First-principles data

Calculations on the reaction 3 [MoF5]2(g) → Mo(s) + 5 MoF6(g) with ωB97M(2) with measured sublimation enthalpies (remark: the same calculation in ωB97M-V missed its lab check) yield a reaction enthalpy at 298 K of 2.49 eV.
Calculations on the reaction Ru(CH2CHCHCH2)(CO)3(g) + 1/3 (CH3)3CNH2(g) → Ru(s) + CH2CHCHCH2(g) + 5/6 CH3CCH(g) + 3/2 CO2(g) + 1/3 HCN(g) with CCSD(T) with measured sublimation enthalpies yield a reaction enthalpy at 298 K of 1.71 eV.
Calculations on the reaction Rh(CH2CHCH2)3(g) + 3/4 CH3CH2OH(g) → Rh(s) + 3 CH3CHCH2(g) + 3/4 CH2CO(g) with ωB97M(2) with measured sublimation enthalpies (remark: the same calculation in ωB97M-V missed its lab check) yield a reaction enthalpy at 298 K of -0.27 eV.
Calculations on the reaction Ir(MeCp)(chd)(g) + 12 HCOOH(g) → Ir(s) + 24 CO(g) + 39/2 H2(g) (chd: 1,3-cyclohexadiene) with ωB97M(2) with measured sublimation enthalpies (remark: the same calculation in ωB97M-V missed its lab check) yield a reaction enthalpy at 298 K of 18.45 eV.